At the r2SCAN level, a (100)-oriented orthorhombic GaAlNAs surface [Pmn21, #31] (6.9 Å film) shows an ionization potential of 5.36 eV.
At the LDA level, the (100) surface of BaAgBi [P4/nmm] (7.5 Å film) shows an ionization potential of 3.34 eV.
According to PBEsol, the (11-20) surface of LaSeF [P63/mmc] (8.4 Å film) has an ionization potential of 4.97 eV.
At the HSE06 level, a (001)-oriented orthorhombic SrCa2Te3 surface [Immm, #71] (13.6 Å film) shows an ionization potential of 4.88 eV.
At the HISS level, a (001)-oriented monoclinic germanium dioxide surface [C2/m, #12] (6.0 Å film) shows an ionization potential of 10.38 eV.
At the HSE06+D3(BJ) level, a 2D sheet of monoclinic W2Mo3S2Se8 [Cm, #8] (2 layers) (remark: doubtful) shows an ionization potential of 5.53 eV.
At the HSE06 level, a (11-20)-oriented trigonal ScCuSe2 surface [P3m1, #156] (7.8 Å film) shows an ionization potential of 5.72 eV.
At the r2SCAN level, a (110)-oriented cubic SrAgBi surface [F-43m, #216] (10.0 Å film) shows an ionization potential of 3.81 eV.